- a-InGaZnO (In:Ga:Zn = 1:3:6), O atom (bonded to 2 Ga and 1 Zn; 2.72 Å from the defect) at an O vacancy holding one H (charge -1; as H on metal; the missing O was bonded to 1 Ga and 2 Zn; nearest metals Ga at 1.8 Å, Zn at 1.9 Å, Zn at 2.5 Å, Ga at 2.9 Å and Zn at 3.4 Å): HSE06 on r2SCAN geometries (remark: such values missed their lab check; a learned potential made the glass; it may ionize in a larger cell; metals trap two of the electrons, and in HSE06 such forms are almost never as stable as charge +1) quadrupole coupling C_Q of ¹⁷O 4.40 MHz
- a-InGaZnO (In:Ga:Zn = 5:1:3), O atom (bonded to 1 In and 2 Zn; 3.34 Å from the defect) at an O vacancy with one H 3.8 Å away (charge -1; as H on metal; the missing O was bonded to 1 Ga and 2 Zn; the metals nearest to the vacant site are In at 1.6 Å, In at 1.8 Å, Zn at 1.9 Å, Zn at 3.5 Å and In at 3.6 Å): HSE06 on r2SCAN geometries (remark: such values missed their lab check; a learned potential made the glass; it may ionize in a larger cell; metals trap two of the electrons, and in HSE06 such forms are almost never as stable as charge +1) quadrupole coupling C_Q of ¹⁷O 2.80 MHz